EuCo4As3 (P4/mmm), on the lattice of EuCo4P3
functional: MS-PBEl
net moment: 0.88 μB per atom

IrNiAg2Al6 (Amm2)
functional: DFT-HSE06
density of states within about 0.2 eV of the Fermi level: 0.193 states/eV per atom

C18H16N4O2 (P-1), at 6 GPa
functional: LMBJ
remark: doubtful
mean electron mass: 4.63 electron masses

Co$_5$Pd$_2$Ni (R3m, No. 160)
functional: DFT-PBEsol
volume: 11.7 Å³ per atom

NpN (Fm$\bar{3}$m, No. 225)
functional: DFT (LDA)
net moment: 1.28 μB per atom
observed: saturation moment per atom 0.7 μB (NaCl type)

tetragonal CaTiO$_3$, uniaxially strained by +1.5% along [110]
functional: DFT-PBEsol
remark: doubtful
hole mass (harmonic mean over directions): 2.061 m_e

Mg$_3$ZnSe$_3$Te (Pmm2, No. 25), same cell size and shape as Cd$_3$ZnSe$_3$Te
functional: MACE-MPA-0 (machine-learned potential)
shear modulus (Hill average): 18.11 GPa
Young's modulus (Hill average): 45.69 GPa
Poisson's ratio (Hill average): 0.262
longitudinal speed of sound in a polycrystal: 4.021 km/s
transverse speed of sound in a polycrystal: 2.284 km/s
elastic Debye temperature: 243.1 K

3C-SiC
functional: DFT-r2SCAN
energy of formation: -0.36 eV per atom
observed: formation enthalpy -65.3 kJ/mol (cubic, beta, 298.15 K)

VSiCSn (Pmm2, No. 25)
functional: DFT-PBEsol
calculated band gap: 0.00 eV

Mg$_4$ZrNbFe$_2$Rh$_8$ (I4/mmm, No. 139)
functional: DFT-r2SCAN
net moment: 0.57 μB per atom

Ta3W2Mo3 (Pmmm), +2% biaxial strain in the (001) plane, other dimensions held
functional: rev-vdW-DF2
calculated band gap: 0.00 eV

In3AlGaPAs4 (C2), -4.5% biaxial strain in the (100) plane, other dimensions held
functional: DFT-PBEsol
energy relative to the unstrained cell: 51.96 meV/atom
mean in-plane stress, positive in tension: -7.865 GPa